Q: What does r2SCAN+rVV10 give for the 121Sb Mössbauer spectrum of TaMoSb (P4/nmm)?
A: The Sb Mössbauer isomer shift with respect to InSb is -1.27 mm/s, the electric quadrupole interaction parameter eQV_zz for antimony is 5.45 mm/s, the electric field gradient V_zz at Sb is -12.4 ×10²¹ V/m² and the EFG asymmetry parameter η at the Sb site is 0.00.

Q: What does DFT (r2SCAN) give for Y3Mg3RhPtCu (P-6)?
A: The Drude plasma frequency is 3.24 eV, the √⟨v_F²⟩ is 3.20 ×10⁵ m/s, the λ × ρ_0 is 18.5 ×10⁻¹⁶ Ω m², the lowest free-carrier plasma energy is 2.56 eV, the Drude plasma energy (maximum over directions) is 4.29 eV and the ρλ product along the best axis is 10.2 ×10⁻¹⁶ Ω m².

Q: What does r2SCAN+rVV10 give for triclinic C7H14N4OS (P-1, No. 2)?
A: The electron effective mass along a direction 18° from [11−1] is 3.6 mₑ, the electron effective mass along a direction 13° from [111] is 8.0 mₑ and the electron effective mass along a direction 17° from [1−10] is 14 mₑ.

Task: estimate the DFT (r2SCAN) result for triclinic IrTa(PO4)3 (P1, No. 1).
Answer: saturation magnetization 0.051 T